DFT results

Calculations on Mg4BAsSe4 [Pca21] with r²SCAN+rVV10 yield a D_calc of 4.23 g cm⁻³, a formation energy with respect to competing phases of 79 meV per atom and a cohesive energy (E_coh) of 3.87 eV per atom.